{"formula": "β-silicon nitride", "case": "interstitial gold atom, net spin moment: 1 μB for charge -2, 0 μB for charge -3", "xc": "r2SCAN meta-GGA", "remark": "one charge is never the lowest (negative U); such energies were too low in their lab check", "vertical excitation energy from the defect level to the CBM, initial charge state -3 [eV]": 1.57, "photon energy of vertical emission on hole capture at charge -3, if radiative [eV]": 3.42}